Relaxed structures from a DFT study of Al on Ga's site at the As core of the 90° Shockley partial in GaAs (F-43m)

They can include metastable forms and reference structures, such as a clean host or a free molecule. Learned potentials proposed many of the starting structures, and made any amorphous part.

The defect in the dipole's cell (AlAs288Ga287), relaxed in r2SCAN:
576
Lattice="19.6274 -19.6999 0.0151 21.968 19.6999 -0.0305 0 0 16.0337" pbc="T T T"
Ga 22.723 -15.997 0.01
As 15.681 -13.529 0.01
As 22.624 -13.54 0.007
Ga 18.003 -12.709 0.011
As 10.982 -10.249 0.021
As 17.971 -10.249 0.008
Ga 20.291 -9.434 0.006
As 20.326 -6.975 0.006
As 27.201 -6.992 -0.001
Ga 22.643 -6.153 0.002
Ga 29.505 -6.203 0.018
Ga 8.596 -6.114 0.017
Ga 15.705 -6.138 0
As 8.503 -3.659 0.017
As 22.765 -3.692 0
As 29.561 -3.745 0.012
Ga 3.809 -2.866 0.014
Ga 18.192 -2.868 0
Ga 25.084 -2.863 -0.007
As 18.536 -0.424 0
Ga 1.104 0.415 0.021
As 35.447 2.829 0.004
As 21.143 2.871 -0.005
As 14.36 2.999 -0.01
Ga 16.642 3.749 -0.001
Ga 23.472 3.709 -0.007
Ga 37.759 3.713 -0.012
As 30.602 6.108 0.03
As 16.711 6.185 0.005
As 23.582 6.163 -0.003
Ga 19.004 6.99 -0.002
Ga 25.912 6.977 0.001
Ga 32.939 6.962 -0.001
As 12.133 9.408 -0.014
As 19.023 9.437 0.002
As 25.947 9.438 -0.002
Ga 14.428 10.203 0.025
Ga 21.319 10.265 -0.006
Ga 28.273 10.263 0.01
As 21.28 12.72 -0.01
As 28.247 12.726 -0.006
Ga 16.686 13.463 -0.009
Ga 23.582 13.544 -0.012
As 23.472 15.999 -0.022
Ga 18.847 16.799 -0.02
As 3.445 -0.415 0.077
Ga 7.909 0.397 0.057
Ga 30.589 3.622 0.087
As 14.403 12.642 0.068
Ga 31.871 -3.017 0.215
Ga 13.889 0.617 0.268
As 32.428 -0.626 0.725
Ga 11.645 0.607 1.302
As 34.722 -0.615 1.742
Ga 12.18 -6.048 1.943
As 12.242 -3.567 1.851
As 28.79 -0.475 1.948
Ga 24.328 0.427 1.932
As 10.971 2.928 1.894
Ga 8.704 7.008 1.944
As 16.982 -16.815 2.011
Ga 19.288 -15.985 2.015
As 19.171 -13.533 2.012
As 26.046 -13.508 1.988
Ga 14.474 -12.741 2.016
Ga 21.478 -12.715 2.009
As 14.468 -10.26 2.009
As 21.441 -10.26 2.007
As 28.306 -10.26 1.988
Ga 30.615 -9.511 2.001
Ga 9.818 -9.386 2.03
Ga 16.804 -9.432 2.014
Ga 23.743 -9.434 2.006
As 30.605 -7.083 2.007
As 16.842 -6.964 2.018
As 23.77 -6.982 2.005
As 9.83 -6.895 2.016
Ga 19.179 -6.152 2.012
Ga 26.074 -6.176 2.001
As 5.024 -3.669 2.026
As 19.308 -3.692 2.016
As 26.167 -3.718 1.998
Ga 35.104 -3.035 2.008
Ga 21.644 -2.858 2.001
Ga 28.47 -2.933 2.013
Ga 14.686 -2.808 1.978
As 21.974 -0.409 1.984
Ga 17.502 0.411 2.031
Ga 39.271 0.432 1.972
As 4.238 2.871 1.999
As 17.718 2.868 2.003
As 24.637 2.874 1.987
Ga 34.156 3.578 2.009
Ga 20.02 3.698 2.003
Ga 27.009 3.672 1.997
Ga 6.493 3.751 1.96
Ga 13.213 3.817 1.968
As 27.089 6.141 2
As 34.102 6.078 1.995
As 13.271 6.236 2.001
As 20.128 6.154 2.002
Ga 29.437 6.947 2.04
Ga 15.574 6.982 2.01
Ga 22.435 6.988 2.002
As 15.581 9.418 2.025
As 22.472 9.446 2.001
As 29.464 9.434 2.014
Ga 17.87 10.239 2.008
Ga 24.786 10.272 2.001
As 17.83 12.687 2.007
As 24.76 12.733 1.995
Ga 20.115 13.523 1.996
Ga 27.079 13.57 2.001
As 20.003 15.977 1.984
Ga 22.283 16.816 1.98
As 21.956 19.273 1.985
Ga 32.889 -6.304 2.115
Ga 7.345 -2.792 2.063
As 15.213 -0.399 2.059
Ga 4.647 0.422 2.065
As 31.709 2.774 2.139
As 32.853 -3.873 2.239
As 7.03 -0.339 2.202
Ga 31.033 0.399 2.454
As 11.757 -0.361 3.632
Ga 11.193 -2.75 3.912
As 38.073 -0.429 3.914
Ga 27.646 0.407 3.903
Ga 35.691 0.417 3.88
Ga 9.859 3.798 3.923
As 9.847 6.23 3.941
As 20.44 -16.824 4.018
Ga 22.733 -15.996 4.021
As 15.677 -13.541 4.015
As 22.619 -13.545 4.014
Ga 18.002 -12.717 4.014
Ga 24.911 -12.724 4.007
As 10.983 -10.259 4.026
As 17.973 -10.259 4.013
As 24.866 -10.277 4.007
Ga 27.161 -9.481 3.997
Ga 13.306 -9.385 4.005
Ga 20.292 -9.441 4.011
As 20.329 -6.984 4.01
As 27.158 -7.046 4.005
As 13.325 -6.896 3.983
Ga 29.467 -6.336 4.011
Ga 22.642 -6.154 4.007
Ga 15.683 -6.108 4.02
Ga 8.674 -5.999 4.027
As 29.46 -3.92 4.001
As 36.235 -3.768 4.031
As 22.761 -3.698 4.002
As 15.78 -3.642 4.029
As 8.7 -3.492 4.031
Ga 3.784 -2.878 4.019
Ga 25.075 -2.876 3.998
Ga 18.163 -2.848 4.017
As 3.442 -0.423 4.017
As 25.348 -0.422 3.973
Ga 1.126 0.421 3.995
Ga 14.055 0.395 4.046
Ga 20.874 0.421 4.022
As 28.149 2.83 4.024
As 14.286 2.868 3.956
As 21.156 2.872 4.003
As 35.416 2.859 3.996
As 7.575 2.996 3.989
Ga 16.581 3.682 4.001
Ga 23.486 3.704 3.996
Ga 37.755 3.701 3.978
As 16.681 6.137 4.011
As 23.596 6.166 4
Ga 32.941 6.948 4.008
Ga 12.137 7.014 4.002
Ga 18.98 6.96 4.006
Ga 25.926 6.99 4.002
As 12.128 9.442 4.009
As 19.01 9.413 4.007
As 25.97 9.459 4.001
Ga 14.438 10.192 4.038
Ga 21.307 10.25 4.005
Ga 28.301 10.304 4.01
As 21.27 12.706 4
As 28.307 12.787 3.999
Ga 16.687 13.481 4.019
Ga 23.572 13.532 3.996
As 23.454 15.986 3.987
Ga 18.849 16.818 3.98
As 18.526 -0.406 4.075
Ga 30.569 3.615 4.133
As 30.597 6.101 4.073
As 14.421 12.622 4.078
Ga 31.668 -3.044 4.243
Ga 8.07 0.607 4.288
As 31.154 -0.639 4.771
Ga 10.309 0.597 5.326
As 28.851 -0.622 5.762
As 34.775 -0.479 5.928
Ga 39.249 0.42 5.928
As 10.941 2.921 5.905
As 16.96 -16.824 6.016
Ga 19.273 -15.996 6.02
As 19.162 -13.541 6.022
As 26.045 -13.506 6.025
Ga 14.51 -12.699 6.019
Ga 21.471 -12.724 6.02
As 21.432 -10.268 6.018
As 28.309 -10.262 6.001
As 14.486 -10.232 6.006
Ga 30.61 -9.486 6.03
Ga 9.819 -9.39 6.03
Ga 16.819 -9.422 6.015
Ga 23.734 -9.445 6.01
As 30.603 -7.056 6.038
As 16.856 -6.963 6.009
As 23.756 -6.995 6.013
As 9.829 -6.899 6.028
Ga 19.19 -6.152 6.013
Ga 26.06 -6.205 6.011
Ga 12.176 -6.05 6.007
As 26.127 -3.758 6.011
As 4.999 -3.699 6.015
As 19.318 -3.697 6.008
As 12.23 -3.564 6.005
Ga 28.425 -3.027 5.986
Ga 21.653 -2.864 6.009
Ga 35.077 -2.944 6.018
Ga 7.306 -2.811 6.014
As 21.989 -0.417 6.017
Ga 24.307 0.439 5.998
As 4.234 2.876 6.013
As 17.696 2.864 6.011
As 24.621 2.884 6.008
Ga 13.232 3.71 5.969
Ga 20.013 3.687 6.004
Ga 26.977 3.7 6.002
Ga 34.235 3.693 6.038
Ga 6.499 3.753 6.018
As 20.123 6.147 6.009
As 13.257 6.16 5.99
As 27.078 6.161 6.014
As 34.156 6.156 6.011
Ga 8.709 6.998 5.962
Ga 15.554 6.956 6.017
Ga 22.434 6.976 6.004
Ga 29.421 6.976 6.049
As 15.574 9.399 6.038
As 22.469 9.434 6.006
As 29.457 9.452 6.022
Ga 17.867 10.219 6.011
Ga 24.783 10.258 6.005
As 17.838 12.666 6.01
As 24.751 12.716 5.999
Ga 20.115 13.529 6.002
Ga 27.067 13.547 5.997
As 20.004 15.987 5.989
Ga 22.286 16.826 5.99
As 21.973 19.285 5.965
Ga 32.898 -6.292 6.092
Ga 14.642 -2.78 6.056
As 6.749 -0.402 6.094
Ga 4.469 0.413 6.055
Ga 17.326 0.419 6.071
As 32.865 -3.858 6.173
As 14.933 -0.331 6.197
As 31.908 2.827 6.151
Ga 32.549 0.444 6.461
As 10.199 -0.388 7.636
Ga 10.815 -2.774 7.912
As 25.507 -0.421 7.938
Ga 27.899 0.419 7.898
Ga 35.928 0.392 7.883
Ga 9.873 3.768 7.925
As 20.431 -16.825 8.027
Ga 22.723 -15.997 8.027
As 15.681 -13.529 8.027
As 22.624 -13.54 8.024
Ga 18.003 -12.709 8.028
Ga 24.907 -12.681 8.016
As 10.982 -10.249 8.038
As 17.971 -10.249 8.025
As 24.879 -10.237 8.016
Ga 13.316 -9.413 8.014
Ga 20.291 -9.434 8.022
Ga 27.183 -9.44 8.005
As 20.326 -6.975 8.023
As 27.201 -6.992 8.016
As 13.356 -6.941 7.99
Ga 22.643 -6.153 8.019
Ga 29.504 -6.203 8.035
Ga 8.596 -6.114 8.034
Ga 15.705 -6.138 8.017
As 36.226 -3.795 8.005
As 8.503 -3.659 8.034
As 15.833 -3.683 8.011
As 22.765 -3.692 8.017
As 29.561 -3.745 8.029
Ga 3.809 -2.865 8.031
Ga 18.192 -2.868 8.017
Ga 25.084 -2.863 8.01
As 18.536 -0.424 8.017
As 38.223 -0.436 7.966
Ga 1.104 0.415 8.038
Ga 20.855 0.422 8
As 35.446 2.829 8.02
As 7.63 2.877 7.998
As 21.143 2.871 8.012
As 28.186 2.858 7.984
As 14.36 2.999 8.007
Ga 16.642 3.749 8.016
Ga 23.472 3.709 8.01
Ga 37.758 3.713 8.004
As 30.602 6.109 8.048
As 9.841 6.202 7.961
As 16.711 6.185 8.022
As 23.582 6.163 8.014
Ga 12.139 6.976 7.992
Ga 19.003 6.99 8.015
Ga 25.912 6.977 8.019
Ga 32.94 6.962 8.016
As 12.133 9.408 8.003
As 19.023 9.437 8.019
As 25.947 9.438 8.016
Ga 14.429 10.202 8.042
Ga 21.319 10.265 8.011
Ga 28.273 10.263 8.028
As 21.28 12.72 8.007
As 28.247 12.726 8.011
Ga 16.686 13.463 8.007
Ga 23.582 13.544 8.005
As 23.472 15.999 7.995
Ga 18.847 16.799 7.996
As 3.445 -0.415 8.094
Ga 7.908 0.397 8.074
Ga 30.587 3.623 8.101
As 14.403 12.642 8.085
Ga 31.87 -3.016 8.232
Ga 13.889 0.617 8.285
As 32.426 -0.626 8.742
Ga 11.645 0.607 9.319
As 34.72 -0.615 9.759
As 12.242 -3.567 9.868
Ga 24.327 0.427 9.948
As 10.971 2.928 9.911
As 16.982 -16.815 10.028
Ga 19.288 -15.985 10.032
As 19.171 -13.533 10.029
As 26.046 -13.508 10.005
Ga 14.473 -12.741 10.033
Ga 21.478 -12.715 10.026
As 14.468 -10.259 10.026
As 21.441 -10.26 10.024
As 28.306 -10.261 10.005
Ga 30.615 -9.512 10.017
Ga 9.818 -9.386 10.047
Ga 16.803 -9.431 10.031
Ga 23.742 -9.434 10.023
As 30.605 -7.083 10.024
As 16.842 -6.964 10.035
As 23.77 -6.982 10.022
As 9.83 -6.895 10.033
Ga 19.179 -6.152 10.028
Ga 26.074 -6.176 10.017
Ga 12.18 -6.048 9.96
As 5.024 -3.669 10.043
As 19.308 -3.692 10.033
As 26.167 -3.718 10.014
Ga 35.103 -3.034 10.024
Ga 21.644 -2.857 10.018
Ga 28.47 -2.932 10.029
Ga 14.686 -2.808 9.995
As 28.79 -0.474 9.966
As 21.973 -0.409 10
Ga 17.502 0.411 10.048
Ga 39.27 0.432 9.988
As 4.238 2.871 10.015
As 17.718 2.868 10.021
As 24.637 2.874 10.003
Ga 34.157 3.577 10.023
Ga 20.02 3.698 10.02
Ga 27.008 3.671 10.016
Ga 6.493 3.751 9.976
Ga 13.213 3.817 9.985
As 27.09 6.14 10.018
As 34.102 6.078 10.012
As 13.27 6.236 10.018
As 20.128 6.154 10.019
Ga 8.704 7.007 9.961
Ga 15.574 6.982 10.026
Ga 22.435 6.988 10.019
As 15.581 9.418 10.042
As 22.471 9.446 10.018
As 29.464 9.433 10.031
Ga 17.869 10.24 10.024
Ga 24.786 10.273 10.018
As 17.83 12.687 10.023
As 24.76 12.733 10.012
Ga 20.115 13.523 10.013
Ga 27.079 13.57 10.018
As 20.003 15.977 10
Ga 22.283 16.816 9.997
As 21.955 19.273 10.002
Ga 32.889 -6.305 10.131
Ga 7.345 -2.792 10.08
As 15.212 -0.399 10.076
Ga 4.647 0.422 10.082
Ga 29.438 6.947 10.06
As 7.03 -0.339 10.219
As 31.71 2.782 10.156
As 32.853 -3.873 10.256
Ga 31.033 0.404 10.469
As 11.757 -0.361 11.649
Ga 11.193 -2.75 11.929
As 38.073 -0.429 11.931
Ga 27.643 0.404 11.92
Ga 35.691 0.417 11.896
Ga 9.859 3.799 11.94
As 20.44 -16.824 12.034
Ga 22.732 -15.996 12.038
As 15.677 -13.541 12.032
As 22.619 -13.545 12.031
Ga 18.001 -12.718 12.031
Ga 24.911 -12.724 12.024
As 10.983 -10.26 12.043
As 17.973 -10.259 12.03
As 24.866 -10.277 12.024
Ga 27.161 -9.481 12.014
Ga 13.306 -9.385 12.022
Ga 20.292 -9.441 12.028
As 20.329 -6.984 12.027
As 27.158 -7.047 12.022
As 13.325 -6.897 12
Ga 29.467 -6.336 12.028
Ga 22.642 -6.154 12.024
Ga 15.682 -6.108 12.037
Ga 8.674 -5.999 12.044
As 29.459 -3.92 12.017
As 36.234 -3.768 12.048
As 22.761 -3.699 12.019
As 15.78 -3.642 12.046
As 8.7 -3.492 12.047
Ga 3.784 -2.877 12.035
Ga 25.075 -2.876 12.015
Ga 18.162 -2.848 12.034
As 3.442 -0.423 12.034
As 25.346 -0.423 11.99
Ga 1.125 0.421 12.011
Ga 20.874 0.421 12.039
As 28.154 2.825 12.041
As 14.286 2.868 11.973
As 21.156 2.872 12.02
As 35.416 2.86 12.012
As 7.574 2.996 12.006
Ga 16.581 3.682 12.018
Ga 23.486 3.704 12.012
Ga 37.755 3.701 11.995
As 16.681 6.137 12.028
As 9.847 6.23 11.958
As 23.596 6.165 12.017
Ga 32.938 6.948 12.025
Ga 12.137 7.014 12.019
Ga 18.98 6.96 12.022
Ga 25.926 6.99 12.018
As 12.128 9.442 12.026
As 19.01 9.413 12.024
As 25.97 9.459 12.017
Ga 21.307 10.25 12.022
Ga 28.301 10.303 12.027
As 21.27 12.706 12.017
As 28.307 12.787 12.016
Ga 16.686 13.481 12.035
Ga 23.572 13.533 12.013
As 23.454 15.987 12.003
Ga 18.849 16.818 11.997
As 18.526 -0.406 12.092
Ga 14.055 0.395 12.063
As 30.597 6.089 12.089
Ga 14.438 10.192 12.054
As 14.421 12.622 12.095
Al 30.569 3.603 12.156
Ga 31.667 -3.044 12.259
Ga 8.07 0.607 12.305
As 31.153 -0.639 12.787
Ga 10.309 0.597 13.343
As 28.85 -0.623 13.779
As 34.776 -0.478 13.944
Ga 39.249 0.42 13.945
As 10.941 2.921 13.921
As 16.96 -16.824 14.033
Ga 19.273 -15.996 14.037
As 19.162 -13.541 14.038
As 26.045 -13.506 14.042
Ga 14.509 -12.7 14.036
Ga 21.471 -12.724 14.037
As 21.432 -10.268 14.035
As 28.309 -10.262 14.018
As 14.486 -10.233 14.023
Ga 30.61 -9.486 14.046
Ga 9.818 -9.391 14.046
Ga 16.818 -9.423 14.032
Ga 23.734 -9.445 14.027
As 16.856 -6.963 14.026
As 23.756 -6.995 14.03
As 9.829 -6.9 14.045
Ga 19.19 -6.152 14.03
Ga 26.06 -6.205 14.028
Ga 12.176 -6.051 14.024
As 26.127 -3.758 14.028
As 4.999 -3.699 14.031
As 19.318 -3.697 14.025
As 12.23 -3.564 14.022
Ga 28.425 -3.028 14.002
Ga 21.653 -2.864 14.026
Ga 35.077 -2.943 14.035
Ga 7.306 -2.811 14.03
As 21.989 -0.417 14.034
Ga 24.306 0.439 14.015
As 4.234 2.876 14.03
As 17.697 2.864 14.028
As 24.621 2.884 14.025
Ga 13.232 3.71 13.986
Ga 20.013 3.687 14.021
Ga 26.975 3.699 14.017
Ga 6.499 3.754 14.035
As 20.123 6.146 14.025
As 13.257 6.16 14.007
As 27.078 6.16 14.029
As 34.154 6.155 14.027
Ga 8.709 6.998 13.979
Ga 15.554 6.956 14.034
Ga 22.433 6.976 14.021
As 22.468 9.434 14.023
As 29.457 9.451 14.039
Ga 17.867 10.219 14.028
Ga 24.783 10.258 14.021
As 17.838 12.666 14.027
As 24.751 12.716 14.016
Ga 20.115 13.529 14.019
Ga 27.066 13.547 14.014
As 20.004 15.987 14.006
Ga 22.286 16.826 14.006
As 21.973 19.285 13.981
As 30.603 -7.056 14.055
Ga 32.898 -6.292 14.109
Ga 14.642 -2.78 14.073
As 6.749 -0.402 14.111
Ga 4.469 0.413 14.072
Ga 17.326 0.419 14.088
Ga 34.237 3.692 14.056
Ga 29.423 6.976 14.062
As 15.574 9.399 14.055
As 32.865 -3.857 14.189
As 14.933 -0.331 14.214
As 31.909 2.821 14.168
Ga 32.549 0.441 14.478
As 10.199 -0.388 15.653
Ga 10.815 -2.774 15.929
Ga 27.899 0.419 15.915
Ga 35.93 0.393 15.9
Ga 9.874 3.768 15.942
As 20.431 -16.826 16.044
Ga 24.907 -12.681 16.033
As 24.879 -10.237 16.033
Ga 13.316 -9.413 16.031
Ga 27.183 -9.44 16.022
As 13.356 -6.941 16.007
As 36.226 -3.795 16.021
As 15.833 -3.683 16.028
As 25.507 -0.421 15.955
As 38.225 -0.436 15.982
Ga 20.855 0.422 16.017
As 7.63 2.877 16.015
As 28.186 2.859 16
As 9.841 6.202 15.978
Ga 12.139 6.976 16.009
